1. triclinic AgPdF6 (silver palladium fluoride) (space group P-1, No. 2), (001) surface, terminated by a half-occupied layer of Ag, with 3 F beneath: r²SCAN mean tensile surface stress (τ11 + τ22)/2 -0.6 N/m
2. Mg2TiRh5B2 (space group P4/mbm), (100) surface, ending in Rh over Mg: r²SCAN mean tensile surface stress (τ11 + τ22)/2 -0.8 N/m
3. V3Mo3Sb2 (space group R32), (10-11) surface, ending in half a plane of V over VMoSb: r²SCAN mean tensile surface stress (τ11 + τ22)/2 2.2 N/m
4. cubic La3TlC (lanthanum thallium carbide) (space group Pm-3m, No. 221), (110) surface, terminated by a half-occupied layer of La, with LaTlC beneath: r²SCAN mean tensile surface stress (τ11 + τ22)/2 1.1 N/m
5. orthorhombic Y2AgSe (yttrium silver selenide) (space group Cmcm, No. 63), (010) surface, Se-terminated, with Y beneath: r²SCAN mean tensile surface stress (τ11 + τ22)/2 1.5 N/m
6. stannite-type Cu2HgGeS4, (110) surface, terminated by a half-occupied layer of Cu, with S beneath: r²SCAN mean tensile surface stress (τ11 + τ22)/2 -0.1 N/m
7. orthorhombic Cr3C2 (chromium carbide) (space group Cmcm, No. 63), (100) surface, Cr3C2-terminated, with Cr3C2 beneath: r²SCAN mean tensile surface stress (τ11 + τ22)/2 1.5 N/m
8. orthorhombic Tm3Fe4Ge4 (thulium iron germanide) (space group Immm, No. 71), (011) surface, Tm-terminated, with Fe beneath: r²SCAN mean tensile surface stress (τ11 + τ22)/2 0.9 N/m
9. trigonal Na2ThF6 (sodium thorium fluoride) (space group P321, No. 150), (10-10) surface, F-terminated, with Na beneath: r²SCAN mean tensile surface stress (τ11 + τ22)/2 0.4 N/m
10. cubic BaVO3 (barium vanadium oxide) (space group Pm-3m, No. 221), (100) surface, terminated by a half-occupied layer of VO2, with BaO beneath: r²SCAN mean tensile surface stress (τ11 + τ22)/2 1.4 N/m
11. gamma-ErH3, (10-11) surface, terminated by 2 H, with H and Er beneath: r²SCAN mean tensile surface stress (τ11 + τ22)/2 0.8 N/m
12. orthorhombic Cu2HgSiSe4 (space group Pmn21, No. 31), (230) surface, terminated by a half-occupied layer of Cu4Hg2Si2Se6, with Se beneath: r²SCAN mean tensile surface stress (τ11 + τ22)/2 0.0 N/m
13. LaPd2Ge (space group Pnma), (010) surface, ending in Pd over LaGe: r²SCAN mean tensile surface stress (τ11 + τ22)/2 0.5 N/m
14. tetragonal Mg2Cd3TeS4 (space group I-4m2, No. 119), (1110) surface, CdS-terminated, with Mg beneath: r2SCAN+rVV10 mean tensile surface stress (τ11 + τ22)/2 0.2 N/m
15. B19 WIr (space group Pmma), (101) surface, ending in W over Ir: r²SCAN mean tensile surface stress (τ11 + τ22)/2 1.3 N/m
16. monoclinic Cu2HgGeSe2S2 (space group C2, No. 5), (100) surface, terminated by a half-occupied layer of Cu, with Se beneath: r²SCAN mean tensile surface stress (τ11 + τ22)/2 0.0 N/m
17. tetragonal CeRu2P2 (cerium ruthenium phosphide) (space group I4/mmm, No. 139), (001) surface, terminated by a half-occupied layer of Ce, with P beneath: r²SCAN mean tensile surface stress (τ11 + τ22)/2 1.4 N/m
18. BaFe2As2 (space group I4/mmm), (103) surface, ending in Fe over As: r²SCAN mean tensile surface stress (τ11 + τ22)/2 0.3 N/m
19. cubic perovskite CaTiO3, (210) surface, terminated by a half-occupied layer of CaO, with TiO2 beneath: r²SCAN mean tensile surface stress (τ11 + τ22)/2 1.4 N/m
20. Mg2Au (space group Pnma), (100) surface, ending in Mg over Mg and Au: r²SCAN mean tensile surface stress (τ11 + τ22)/2 0.9 N/m
21. Mg2HgZn2Se5 (space group I-4m2), (001) surface, ending in half a plane of Hg over Se: r2SCAN+rVV10 mean tensile surface stress (τ11 + τ22)/2 0.2 N/m
22. MnFeSi2O6 (space group C2/c), (110) surface, ending in O over Mn: r2SCAN+U mean tensile surface stress (τ11 + τ22)/2 1.8 N/m
23. tetragonal Ag5(PO4)Te (space group P4/nmm, No. 129), (100) surface, terminated by 2 Ag, with O beneath: r²SCAN mean tensile surface stress (τ11 + τ22)/2 0.6 N/m
24. monoclinic InPSe2S2 (space group C2, No. 5), (100) surface, S-terminated, with Se beneath: r2SCAN+rVV10 mean tensile surface stress (τ11 + τ22)/2 -0.4 N/m